Calculated properties

When a sheet of AlSe is calculated with HSE06@PBE, the EA is 3.20 eV. We ran DFT-PBEsol on a sheet of SnO and found that its EA is 2.52 eV. We ran HSE03 on a sheet of HfSe2 and found that its EA is 4.85 eV. We ran DFT-PBEsol on a sheet of HfNI (+2% biaxial strain in its plane) and found that its EA is 4.18 eV. We ran DFT-PBE on a 2D sheet of BiScSe2Te and found that its EA is 5.05 eV. When a 2D sheet of hafnium disulfide (HfS2) is calculated with MS2, the EA is 5.13 eV. When a 2D sheet of MoSeTe (+3% biaxial strain in its plane) is calculated with DFT-r2SCAN (remark: doubtful), the EA is 4.61 eV. When a 2D sheet of SnBrI (on the lattice of PbBrI) is calculated with DFT-PBEsol (remark: doubtful), the EA is 4.28 eV.